- monoclinic Tl3Ac2PuSe6 (space group C2/m): r2SCAN+rVV10 closest Pu–Se contact distance 2.95 angstrom, closest Ac–Se contact distance 3.10 angstrom, closest Tl–Se contact distance 3.30 angstrom
- monoclinic Mg3Au3Ga2 (space group C2/m): r2SCAN meta-GGA closest Au–Ga contact distance 2.69 angstrom, closest Mg–Au contact distance 2.75 angstrom
- tetragonal La2ZrPt3Si4 (space group P-4m2): r2SCAN meta-GGA closest Pt–Si contact distance 2.44 angstrom, closest Zr–Si contact distance 2.67 angstrom, closest La–Si contact distance 3.25 angstrom
- cubic SrLaAu2 (space group Fm-3m): r2SCAN meta-GGA closest La–Au contact distance 3.27 angstrom, closest Sr–Au contact distance 3.27 angstrom
- tetragonal NiRhIrPt (space group P4mm): r2SCAN meta-GGA closest Ni–Ir contact distance 2.57 angstrom, closest Ni–Pt contact distance 2.62 angstrom, closest Rh–Ir contact distance 2.66 angstrom
- hexagonal Ca3AuIn3Sn2 (space group P-62m): r2SCAN meta-GGA closest Au–In contact distance 2.94 angstrom, closest In–Sn contact distance 2.98 angstrom, closest Ca–Au contact distance 3.11 angstrom
- monoclinic KCrP2Se4S3 (space group C2): r2SCAN+rVV10 closest P–S contact distance 2.02 angstrom, closest P–Se contact distance 2.18 angstrom, closest Cr–S contact distance 2.40 angstrom, closest K–S contact distance 3.26 angstrom
- VNiP (space group P-62m): r2SCAN meta-GGA closest Ni–P contact distance 2.21 angstrom, closest V–P contact distance 2.39 angstrom
- tetragonal Ca8Sb5Te (space group I-4): r2SCAN+rVV10 closest Ca–Sb contact distance 3.15 angstrom, closest Ca–Te contact distance 3.19 angstrom
- tetragonal YCu4 (space group I4/mmm): r2SCAN meta-GGA dNN(Cu–Cu) 2.29 angstrom, closest Y–Cu contact distance 2.86 angstrom
- triclinic C30H38S12 (space group P-1): r2SCAN+rVV10 closest C–H contact distance 1.08 angstrom, dNN(C–C) 1.35 angstrom, closest C–S contact distance 1.74 angstrom
- monoclinic Bi3MoO7 (space group C2): r2SCAN+U closest Mo–O contact distance 1.77 angstrom, closest Bi–O contact distance 2.18 angstrom
- monoclinic FeSeS (space group P21/c): r2SCAN meta-GGA closest Fe–S contact distance 2.24 angstrom, closest Fe–Se contact distance 2.34 angstrom
- vacancy-ordered double perovskite Rb2PdCl6: r2SCAN+rVV10 closest Pd–Cl contact distance 2.33 angstrom, closest Rb–Cl contact distance 3.46 angstrom
- Sc2Ru3Si4 (space group C2/c): r2SCAN meta-GGA closest Ru–Si contact distance 2.36 angstrom, closest Sc–Si contact distance 2.71 angstrom
- monoclinic Ba4Ag2Au5 (space group P2/m): r2SCAN meta-GGA dNN(Ag–Ag) 2.68 angstrom, closest Ag–Au contact distance 2.75 angstrom, closest Ba–Au contact distance 3.31 angstrom
- trigonal RbMnPuBr6 (space group P-31c): r2SCAN+U+rVV10 closest Mn–Br contact distance 2.70 angstrom, closest Pu–Br contact distance 2.87 angstrom, closest Rb–Br contact distance 3.36 angstrom
- cubic SrPtP (space group P213): r2SCAN meta-GGA closest Pt–P contact distance 2.33 angstrom, closest Sr–P contact distance 3.09 angstrom
- monoclinic FeNi6Pt2 (space group C2/m): r2SCAN meta-GGA dNN(Ni–Ni) 2.43 angstrom, closest Fe–Ni contact distance 2.45 angstrom, closest Ni–Pt contact distance 2.54 angstrom
- orthorhombic ScFeGa (space group Amm2): r2SCAN meta-GGA dNN(Fe–Fe) 2.42 angstrom, closest Fe–Ga contact distance 2.49 angstrom, closest Sc–Ga contact distance 2.88 angstrom, closest Sc–Fe contact distance 2.93 angstrom
- monoclinic Au4GaBi (space group C2/m): r2SCAN meta-GGA closest Au–Ga contact distance 2.56 angstrom, closest Au–Bi contact distance 2.89 angstrom
- hexagonal ScNi2Sb (space group P63/mmc): r2SCAN meta-GGA closest Ni–Sb contact distance 2.54 angstrom, closest Sc–Ni contact distance 2.75 angstrom
- trigonal HgCrMoF6 (space group P-31c): r2SCAN+U closest Cr–F contact distance 1.92 angstrom, closest Mo–F contact distance 2.08 angstrom, closest Hg–F contact distance 3.49 angstrom
- Hf3FeC (space group Cmcm): r2SCAN meta-GGA closest Hf–C contact distance 2.28 angstrom, closest Hf–Fe contact distance 2.66 angstrom